amorphous InGaZnO4 (cooled at 3 K/ps), O atom (bonded to 3 In and 1 Ga; 3.32 Å from the defect) at interstitial H (charge +1; as a hydroxyl; nearest metals Zn at 2.3 Å, Zn at 2.4 Å, Zn at 2.5 Å, Ga at 2.6 Å and In at 2.9 Å); LAK on r2SCAN geometries (remark: such values missed their lab check; a learned potential made the glass; includes a lasting rearrangement of the glass); ¹⁷O quadrupole coupling C_Q (eQV_zz/h) -2.51 MHz
amorphous phase of In-Ga-Zn-O with 2:1:2 cation stoichiometry, O atom (bonded to 2 In and 1 Ga; 3.66 Å from the defect) at an O vacancy holding one H (charge -1; as H on metal; the missing O was bonded to 2 In and 1 Ga; nearest metals Ga at 1.6 Å, In at 1.6 Å, In at 2.8 Å, Ga at 3.2 Å and Zn at 3.5 Å); LAK on r2SCAN geometries (remark: such values missed their lab check; a learned potential made the glass; it may ionize in a larger cell; metals trap two of the electrons, and in HSE06 such forms are almost never as stable as charge +1); ¹⁷O quadrupole coupling C_Q (eQV_zz/h) 5.05 MHz
amorphous indium-gallium oxide (1:2 In:Ga), O atom (bonded to 1 In and 2 Ga; 2.62 Å from the defect) at an O vacancy (charge 0; the missing O was bonded to 3 Ga; nearest metals Ga at 1.6 Å, Ga at 2.0 Å, Ga at 2.1 Å, In at 3.3 Å and Ga at 3.4 Å); LAK on r2SCAN geometries (remark: such values missed their lab check; a learned potential made the glass; includes a lasting rearrangement of the glass); ¹⁷O quadrupole coupling C_Q (eQV_zz/h) 3.23 MHz
amorphous phase of In-Ga-Zn-O with 1:1:2 cation stoichiometry, O atom (bonded to 1 In and 2 Ga; to 1 In, 1 Ga and 1 Zn without the defect; 2.48 Å from the defect) at interstitial H (charge -1; as H on metal; nearest metals Zn at 1.6 Å, In at 1.9 Å, Ga at 2.5 Å, Ga at 3.0 Å and Ga at 3.4 Å); DFT (r2SCAN) (remark: such values missed their lab check; a learned potential made the glass; usually not the lowest form at this charge; includes a lasting rearrangement of the glass); ¹⁷O quadrupole coupling C_Q (eQV_zz/h) 5.26 MHz; electric-field-gradient (EFG) asymmetry η 0.52
amorphous phase of In-Ga-Zn-O with 2:1:3 cation stoichiometry, O atom (bonded to 1 In and 3 Zn; 3.65 Å from the defect) at interstitial H (charge -1; as H on metal; nearest metals Zn at 1.7 Å, In at 1.8 Å, Zn at 2.7 Å, Zn at 2.8 Å and Zn at 3.0 Å); LAK on r2SCAN geometries (remark: such values missed their lab check; a learned potential made the glass; usually not the lowest form at this charge; includes a lasting rearrangement of the glass); ¹⁷O quadrupole coupling C_Q (eQV_zz/h) 1.50 MHz
amorphous gallium-zinc oxide (5:1 Ga:Zn), O atom (bonded to 2 Ga and 2 Zn; 3.89 Å from the defect) at an O vacancy with one H 2.0 Å away (charge -1; as H on metal; the missing O was bonded to 3 Ga; the metals nearest to the vacant site are Ga at 1.2 Å, Ga at 1.5 Å, Ga at 2.9 Å, Ga at 3.3 Å and Ga at 3.5 Å); LAK on r2SCAN geometries (remark: such values missed their lab check; a learned potential made the glass; metals trap two of the electrons; includes a lasting rearrangement of the glass); ¹⁷O quadrupole coupling C_Q (eQV_zz/h) 4.34 MHz
amorphous phase of In-Ga-Zn-O with 3:1:1 cation stoichiometry, O atom (bonded to 1 In and 2 Ga; 3.72 Å from the defect) at interstitial H (charge -1; as a hydroxyl; nearest metals Zn at 2.3 Å, In at 2.5 Å, Zn at 2.5 Å, In at 2.7 Å and In at 3.0 Å); DFT (r2SCAN) (remark: such values missed their lab check; a learned potential made the glass; metals trap two of the electrons, and in HSE06 such forms are almost never as stable as charge +1); ¹⁷O quadrupole coupling C_Q (eQV_zz/h) 5.12 MHz; electric-field-gradient (EFG) asymmetry η 0.64
amorphous indium-zinc oxide (2:1 In:Zn), O atom (bonded to 3 In and 1 Zn at 1.93 to 2.20 Å), melt-quench model no. 5, without defects; r2SCAN with semicore states (remark: such values missed their lab check; a learned potential made the glass); ¹⁷O quadrupole coupling C_Q (eQV_zz/h) 0.82 MHz
amorphous In-Ga-Zn oxide (In:Ga:Zn = 2:3:1), O atom (bonded to 3 In; 3.58 Å from the defect) at an O vacancy holding one H (charge -1; as H on metal; the missing O was bonded to 2 In and 1 Ga; nearest metals In at 1.6 Å, Ga at 2.4 Å, In at 2.4 Å, Ga at 2.8 Å and Zn at 3.1 Å); DFT (r2SCAN) (remark: such values missed their lab check; a learned potential made the glass; metals trap two of the electrons, and in HSE06 such forms are almost never as stable as charge +1); ¹⁷O quadrupole coupling C_Q (eQV_zz/h) 5.76 MHz; electric-field-gradient (EFG) asymmetry η 0.26
amorphous indium-zinc oxide (1:5 In:Zn), O atom (bonded to 2 In and 2 Zn; 3.29 Å from the defect) at an O vacancy (charge 0; the missing O was bonded to 4 Zn; nearest metals Zn at 1.6 Å, Zn at 1.7 Å, Zn at 1.8 Å, Zn at 2.0 Å and Zn at 3.4 Å); LAK on r2SCAN geometries (remark: such values missed their lab check; a learned potential made the glass); ¹⁷O quadrupole coupling C_Q (eQV_zz/h) 2.72 MHz
amorphous phase of In-Ga-Zn-O with 5:1:6 cation stoichiometry, O atom (bonded to 1 In, 1 Ga and 1 Zn; 3.94 Å from the defect) at an O vacancy holding one H (charge +1; as H on metal; the missing O was bonded to 3 In; nearest metals In at 2.1 Å, In at 2.3 Å, In at 2.5 Å, Zn at 3.4 Å and In at 3.5 Å); LAK on r2SCAN geometries (remark: such values missed their lab check; a learned potential made the glass); ¹⁷O quadrupole coupling C_Q (eQV_zz/h) 2.57 MHz
amorphous phase of In-Ga-Zn-O with 3:2:1 cation stoichiometry, O atom (bonded to 3 In and 1 Ga; 2.77 Å from the defect) at an O vacancy holding two H (charge 0; as two H on metals; the missing O was bonded to 3 In and 1 Ga; nearest metals In at 2.1 Å, Ga at 2.2 Å, In at 2.4 Å, In at 2.4 Å and Ga at 3.7 Å); HSE06 on r2SCAN geometries (remark: such values missed their lab check; a learned potential made the glass); ¹⁷O quadrupole coupling C_Q (eQV_zz/h) -2.13 MHz
amorphous indium-zinc oxide (1:2 In:Zn), O atom (bonded to 5 Zn; 2.77 Å from the defect) at an O vacancy holding one H (charge +1; as H on metal; the missing O was bonded to 4 Zn; nearest metals Zn at 1.8 Å, Zn at 1.8 Å, Zn at 2.0 Å, Zn at 2.4 Å and Zn at 3.1 Å); HSE06 on r2SCAN geometries (remark: such values missed their lab check; a learned potential made the glass); ¹⁷O quadrupole coupling C_Q (eQV_zz/h) -1.59 MHz
amorphous phase of In-Ga-Zn-O with 1:3:6 cation stoichiometry, O atom (bonded to 1 Ga and 2 Zn; 3.67 Å from the defect) at an O vacancy holding one H (charge -1; as H on metal; the missing O was bonded to 2 Ga and 2 Zn; nearest metals Zn at 1.8 Å, Zn at 2.2 Å, Ga at 2.7 Å, Ga at 3.1 Å and Ga at 3.4 Å); LAK on r2SCAN geometries (remark: such values missed their lab check; a learned potential made the glass; it may ionize in a larger cell; metals trap two of the electrons, and in HSE06 such forms are almost never as stable as charge +1); ¹⁷O quadrupole coupling C_Q (eQV_zz/h) 4.12 MHz
amorphous In-Ga-Zn oxide (In:Ga:Zn = 1:4:1), O atom (bonded to 1 In, 1 Ga and 1 Zn; 2.77 Å from the defect) at interstitial H (charge +1; as a hydroxyl; nearest metals Ga at 2.3 Å, Zn at 2.3 Å, Ga at 2.4 Å, Ga at 2.5 Å and In at 2.8 Å); DFT (r2SCAN) (remark: such values missed their lab check; a learned potential made the glass); ¹⁷O quadrupole coupling C_Q (eQV_zz/h) 5.48 MHz; electric-field-gradient (EFG) asymmetry η 0.31
amorphous indium-gallium oxide (2:1 In:Ga), O atom (bonded to 1 In and 2 Ga at 1.85 to 2.15 Å), melt-quench model no. 3, without defects; LAK on r2SCAN geometries (remark: such values missed their lab check; a learned potential made the glass); ¹⁷O quadrupole coupling C_Q (eQV_zz/h) 2.83 MHz
amorphous indium-zinc oxide (1:3 In:Zn), O atom (bonded to 4 Zn; 3.05 Å from the defect) at an O vacancy holding one H (charge +1; as H on metal; the missing O was bonded to 1 In and 3 Zn; nearest metals In at 1.8 Å, Zn at 2.1 Å, Zn at 2.2 Å, Zn at 2.2 Å and In at 3.3 Å); HSE06 on r2SCAN geometries (remark: such values missed their lab check; a learned potential made the glass); ¹⁷O quadrupole coupling C_Q (eQV_zz/h) 2.17 MHz
amorphous phase of In-Ga-Zn-O with 3:1:2 cation stoichiometry, O atom (bonded to 1 In, 1 Ga and 2 Zn; 3.54 Å from the defect) at an O vacancy (charge 0; the missing O was bonded to 3 In and 1 Ga; nearest metals In at 1.5 Å, Ga at 1.8 Å, In at 2.3 Å, In at 2.4 Å and Zn at 3.0 Å); HSE06 on r2SCAN geometries (remark: such values missed their lab check; a learned potential made the glass; it may ionize in a larger cell); ¹⁷O quadrupole coupling C_Q (eQV_zz/h) -2.19 MHz
amorphous phase of In-Ga-Zn-O with 4:1:1 cation stoichiometry, O atom (bonded to 3 In and 1 Ga; to 4 In and 1 Ga without the defect; 3.05 Å from the defect) at interstitial H (charge +1; as a hydroxyl; nearest metals Zn at 2.3 Å, Ga at 2.5 Å, In at 2.6 Å, In at 3.4 Å and In at 3.4 Å); DFT (r2SCAN) (remark: such values missed their lab check; a learned potential made the glass; includes a lasting rearrangement of the glass); ¹⁷O quadrupole coupling C_Q (eQV_zz/h) 2.65 MHz; electric-field-gradient (EFG) asymmetry η 0.31
amorphous In-Ga oxide (In:Ga = 1:1), O atom (bonded to 2 In and 1 Ga; 3.00 Å from the defect) at an O vacancy with one H 3.0 Å away (charge +1; as H on metal; the missing O was bonded to 2 In and 2 Ga; the metals nearest to the vacant site are In at 2.2 Å, Ga at 2.4 Å, Ga at 2.4 Å, In at 2.8 Å and Ga at 3.4 Å); HSE06 on r2SCAN geometries (remark: such values missed their lab check; a learned potential made the glass); ¹⁷O quadrupole coupling C_Q (eQV_zz/h) 6.25 MHz
amorphous indium-gallium oxide (3:1 In:Ga), O atom (neighbours Ga at 1.86 Å (which has 3 O), In at 2.06 Å (5 O), In at 2.21 Å (5 O); 2.45 Å from the defect) at an O vacancy holding one H (charge -1; as H on metal; the missing O was bonded to 2 In and 2 Ga; nearest metals Ga at 1.8 Å, In at 2.3 Å, In at 2.6 Å, Ga at 3.4 Å and Ga at 3.5 Å); LAK on r2SCAN geometries (remark: such values missed their lab check; a learned potential made the glass; the structure isn't a minimum in HSE06; it may ionize in a larger cell; metals trap two of the electrons, and in HSE06 such forms are almost never as stable as charge +1; includes a lasting rearrangement of the glass); ¹⁷O quadrupole coupling C_Q (eQV_zz/h) 5.73 MHz; electric-field-gradient (EFG) asymmetry η 0.29
amorphous gallium-zinc oxide (2:1 Ga:Zn), O atom (bonded to 2 Ga and 1 Zn; 3.94 Å from the defect) at interstitial H (charge +1; as a hydroxyl; nearest metals Ga at 2.3 Å, Zn at 2.6 Å, Zn at 2.6 Å, Ga at 3.1 Å and Zn at 3.1 Å); HSE06 on r2SCAN geometries (remark: such values missed their lab check; a learned potential made the glass); ¹⁷O quadrupole coupling C_Q (eQV_zz/h) -4.64 MHz
amorphous phase of In-Ga-Zn-O with 1:2:1 cation stoichiometry, O atom (bonded to 1 In, 1 Ga and 1 Zn; 3.92 Å from the defect) at an O vacancy (charge 0; the missing O was bonded to 1 In and 2 Ga; nearest metals Ga at 1.6 Å, Ga at 1.6 Å, In at 2.9 Å, Ga at 3.1 Å and Zn at 3.1 Å); LAK on r2SCAN geometries (remark: such values missed their lab check; a learned potential made the glass); ¹⁷O quadrupole coupling C_Q (eQV_zz/h) -4.50 MHz
amorphous indium-zinc oxide (5:1 In:Zn), O atom (bonded to 3 In and 1 Zn at 2.05 to 2.35 Å), melt-quench model no. 7, without defects; r2SCAN with semicore states (remark: such values missed their lab check; a learned potential made the glass); ¹⁷O quadrupole coupling C_Q (eQV_zz/h) 1.91 MHz